{"compound": "solid Al(C9H15O2)3 (C9H15O2 has SMILES CCCCC(C(C)=O)=C(C)[O-])", "system": "molecular crystal, space group P-1, Z = 2 in the primitive cell, hypothetical structure based on the Co analogue", "method": "rev-vdW-DF2", "average aluminum–oxygen bond length [Å]": 1.888, "minimum intermolecular O–H distance [Å]": 2.33, "closest approach of hydrogen atoms in different molecules [Å]": 2.15, "closest approach of carbon atoms in different molecules [Å]": 3.35, "minimum intermolecular Al–C distance [Å]": 4.39}